Simulation summary

| crystal | symmetry | method | result |
|---|---|---|---|
| K₂SrHgF₈ | P2/m | DFT (r2SCAN) | nearest-neighbour bond length d(Hg–F) 2.07 Å; nearest-neighbour bond length d(Sr–F) 2.45 Å; nearest-neighbour bond length d(K–F) 2.59 Å |
| Al₁₂Si | Im3̄ | DFT (r2SCAN) | nearest-neighbour bond length d(Al–Si) 2.72 Å |
| Ba₂Mg₃Ge₄ | C2/m | DFT (r2SCAN) | Ge–Ge nearest-neighbor distance 2.54 Å; nearest-neighbour bond length d(Mg–Ge) 2.74 Å; nearest-neighbour bond length d(Ba–Ge) 3.42 Å |
| K4CdPu3O12 | Im-3m | DFT (r2SCAN) | nearest-neighbour bond length d(Pu–O) 1.92 Å; nearest-neighbour bond length d(Cd–O) 2.31 Å; nearest-neighbour bond length d(K–O) 3.00 Å |
| Mg₅Pd₄Sn | P4/mmm | DFT (r2SCAN) | nearest-neighbour bond length d(Mg–Pd) 2.72 Å; Sn–Sn nearest-neighbor distance 3.13 Å |
| CaAg₆Ge₂ | P4/mmm | DFT (r2SCAN) | Ge–Ge nearest-neighbor distance 2.41 Å; nearest-neighbour bond length d(Ag–Ge) 2.63 Å; Ag–Ag nearest-neighbor distance 2.89 Å; nearest-neighbour bond length d(Ca–Ge) 3.27 Å |
| C₁₈H₁₆N₄Pt | C2/c | r²SCAN+rVV10 | nearest-neighbour bond length d(H–C) 1.08 Å; nearest-neighbour bond length d(N–C) 1.16 Å; C–C nearest-neighbor distance 1.36 Å; nearest-neighbour bond length d(Pt–C) 1.99 Å |
| BaCoIn₆ | P4/mmm | DFT (r2SCAN) | In–In nearest-neighbor distance 2.79 Å; nearest-neighbour bond length d(Co–In) 2.81 Å; nearest-neighbour bond length d(Ba–In) 3.68 Å |
| NaAgGaCl₅ | C2/c | r²SCAN+rVV10 | nearest-neighbour bond length d(Ga–Cl) 2.17 Å; nearest-neighbour bond length d(Ag–Cl) 2.42 Å; nearest-neighbour bond length d(Na–Cl) 2.61 Å |
| Ca₂CuScO₃Se | P4/nmm | DFT (r2SCAN) | nearest-neighbour bond length d(Sc–O) 1.97 Å; nearest-neighbour bond length d(Ca–O) 2.18 Å; nearest-neighbour bond length d(Cu–Se) 2.50 Å |
| NbCo₅ | F4̄3m | DFT (r2SCAN) | Co–Co nearest-neighbor distance 2.32 Å; nearest-neighbour bond length d(Nb–Co) 2.74 Å |
| Li4Cu3FeO8 | R-3m | r²SCAN+U | nearest-neighbour bond length d(Cu–O) 1.99 Å; nearest-neighbour bond length d(Fe–O) 2.02 Å; nearest-neighbour bond length d(Li–O) 2.10 Å |
| Y5Rh2Cu | I4/mcm | DFT (r2SCAN) | nearest-neighbour bond length d(Y–Rh) 2.85 Å; nearest-neighbour bond length d(Y–Cu) 3.19 Å |
| GdAg₂ | I4/mmm | DFT (r2SCAN) | Ag–Ag nearest-neighbor distance 3.02 Å; nearest-neighbour bond length d(Gd–Ag) 3.05 Å |
| Y₂ZnTiO₆ | P2₁/c | DFT (r2SCAN) | nearest-neighbour bond length d(Ti–O) 1.95 Å; nearest-neighbour bond length d(Zn–O) 2.09 Å; nearest-neighbour bond length d(Y–O) 2.23 Å |
| ThZnPN | R3̄m | DFT (r2SCAN) | nearest-neighbour bond length d(Th–N) 2.37 Å; nearest-neighbour bond length d(Zn–P) 2.41 Å |